According to PBEsol, In<sub>2</sub>GaAlP<sub>4</sub> (P1) (P1-ordered, unlike-pair fraction 50%) has a total energy with respect to the Cm configuration with 46% unlike-atom pairs of -8.511 meV/atom.
According to PET-OMat-S (machine-learned potential), Hg4S2SeTe (P1) (Cm order with 54% unlike pairs) has a total energy with respect to the Cm configuration with 46% unlike-atom pairs of -7.415 meV/atom.